Simulation summary

When trigonal Ge3Sn2C3 (space group P3m1, No. 156) is calculated with PBEsol, the calculated bandgap is 0.00 eV.
We ran r2SCAN on ScPb2BiO6 (space group Fm-3m) and found that its average volume per atom is 14.1 Å3/atom.
When monoclinic AuIn3Sn4 (space group C2/m, No. 12) is calculated with PBEsol (remark: doubtful: it relaxed to a cell whose proportions differ from the given one's by over 8%), the density of states within about 0.2 eV of the Fermi energy is 0.480 states/eV per atom.
When a sheet of CrTe2 (+1.6% uniaxial strain along a shortest lattice vector) is calculated with PBE, the net magnetic moment μ is 0.80 Bohr magnetons per atom.
When rhombohedral Ba2LaRuO6 (space group R-3, No. 148) is calculated with PBEsol, the net magnetic moment μ is 0.30 Bohr magnetons per atom.
When Pb2ZrSnO6 (space group P4mm) (+1% biaxial strain in the (110) plane) is calculated with PBEsol, the electron band mass is 0.40 m₀.
When monoclinic TiMoNb3Ru5 (space group Pm, No. 6) (+3% strain along the [100] axis, no transverse cell relaxation) is calculated with r2SCAN, the density of states within about 0.2 eV of the Fermi energy is 0.682 states/eV per atom.
We ran PBEsol on tetragonal KLaHf2O6 (space group I-42m, No. 121) (uniaxially strained by +3% along [001]) and found that its average transverse strain is -0.852 %.
We ran MACE-MPA-0 (machine-learned potential) on NiAs-type PtBi and found that its lowest zone-center optical phonon frequency (negative if imaginary) is 60.49 cm^-1.
We ran GFN1-xTB (tight binding) on cubic HfZr3Se8 (space group P-43m, No. 215) and found that its average volume per atom is 23.7 Å3/atom.
When rutile-type PdF2 is calculated with PBEsol (remark: without LO-TO splitting), the highest optical phonon frequency at Γ is 391 cm^-1.
When monoclinic In2Ga2SiO8 (space group C2/m, No. 12) is calculated with MACE-MPA-0 (machine-learned potential), the formation energy from the elements is -2.03 eV atom⁻¹.